We ran HSE06@PBE on a (10$\bar{1}$0) slab of wurtzite Si$_{0.5}$Ge$_{0.5}$ (6.8-Å-thick slab passivated with hydrogen) and found that its computed E$_g$ is 1.7 eV. As measured, Si0.5Ge0.5 (alloy, amorphous) has an optical gap of 1.43 eV (film, hydrogenated a-Si,Ge:H, about 50 at.% Ge, magnetron sputtered, Tauc plot). We ran DFT-LDA on a (110) slab of FeCo$_2$Ni [P4/mmm] (3.5 Å thick film) (remark: doubtful: it includes the strain energy of another functional's geometry) and found that its E$_{surf}$ is 3.3 J m⁻². We ran GGA-PBE on a (11$\bar{2}$0) slab of TiSiC$_2$ [P6$_3$mc] (8.1 Å thick film) and found that its CBM depth below vacuum is 3.7 eV. When As on the Si site (next to 4 Co) in Co$_3$NiSi$_8$ [Pmmm] (site fraction 1/16) is calculated with GGA-PBE, the lattice parameter a is 3.824 angstrom, the unit-cell parameter b is 5.391 angstrom, the c is 7.605 angstrom, the ⟨d⟩ from the doped site to its 4 NNs is 2.344 angstrom and the relative change in volume per atom is 1.241 %. We ran GGA-PBE on Si$_8$GeC$_7$ [Pm] and found that its average distance between Ge and its 4 nearest neighbours is 2.054 angstrom and its average distance between C and its 4 nearest neighbours is 1.922 angstrom. When MnCoGe$_2$ [C2/m] is calculated with GGA-PBEsol, the near-Fermi-level density of states (DOS, window half-width ≈ 0.2 eV) is 0.655 states/eV per atom, the spin polarisation near the Fermi level is 34.36 % and the maximum atom-resolved spin moment is 0.795 μB. When ScAl$_2$In$_3$N$_6$ [C2/m] is calculated with PET-MAD-S 1.6 (machine-learned potential), the cell volume per atom is 11 Å³/atom. When Rb on the K site in KNaTiF$_6$ [F$\bar{4}$3m] (site fraction 1/4) is calculated with PET-OMat-S (machine-learned potential), the ΔE$_{sub}$ is 0.0 eV.